Simulation summary

PF5 adsorbed on silanol-terminated α-cristobalite SiO2(101), 4.9 single (non-geminal) silanols per nm², coverage 0.61 per nm², reacted: split into POHF4 (with OH from the surface, unbound) and F (on Si), 1 P-F bond opened by HSE06-D3//r2SCAN+rVV10 (remark: the same calculation in r2SCAN+rVV10 missed its lab check; other products may be lower) => E_ads for reactive adsorption from the gas phase (negative if exothermic) -1.11 eV
WF6 adsorbed on hydroxylated β-Ga2O3(010), with 5.8 terminal OH and 5.8 bridging OH per nm², coverage 0.73 per nm², reacted: WOF6 (with O from the surface, on Ga) by r2SCAN+rVV10 (remark: not checked against measurements; other products may be lower) => E_ads for reactive adsorption from the gas phase (negative if exothermic) -1.77 eV
SiH3Cl on am-HfO2 with a surface OH concentration of 6.7×10¹⁴ cm⁻², coverage 0.84 per nm², reacted: split into SiH3 (on O) and Cl (on Hf), 1 Si-Cl bond opened by HSE06-D3//r2SCAN+rVV10 (remark: not checked against measurements; one small patch, and a learned potential made the glass; other products may be lower) => E_ads for reactive adsorption from the gas phase (negative if exothermic) -1.55 eV
W(CO)6/RuAl(110), clean surface, coverage 1.00 per nm², reacted: split into WC4O4 (on Al and Ru) and 2 × CO (on Ru), 2 W-C bonds opened by vdW-DF2 (remark: the same calculation in r2SCAN+rVV10 missed its lab check; other products may be lower) => E_ads for reactive adsorption from the gas phase (negative if exothermic) -2.44 eV